Calculated properties

r2SCAN gives LaNiCuAl5 (space group Imm2) a mean imaginary part of the interband dielectric function from 800 to 2500 nm of 24.

r2SCAN gives Mg₃Ga₃Al (space group C2/m) a mean imaginary part of the interband dielectric function from 800 to 2500 nm of 45.

r2SCAN predicts that RuAu₅Zn₆ (space group Cmmm) has a mean imaginary part of the interband dielectric function from 800 to 2500 nm of 52.

r2SCAN predicts that Ca₄ScHf₃As₈ (space group R-3m) has a mean imaginary part of the interband dielectric function from 800 to 2500 nm of 10.

r2SCAN gives LaCuSi (space group I41md) a mean imaginary part of the interband dielectric function from 800 to 2500 nm of 31.

r2SCAN gives BaYPd₂P₂ (space group P-3m1) a mean imaginary part of the interband dielectric function from 800 to 2500 nm of 11.

r2SCAN predicts that Ti₅TaOs₄ (space group P4/mmm) has a mean imaginary part of the interband dielectric function from 800 to 2500 nm of 24.

r2SCAN gives ordered SrIn₁.₅Al₀.₅ (space group Cm) a mean imaginary part of the interband dielectric function from 800 to 2500 nm of 27.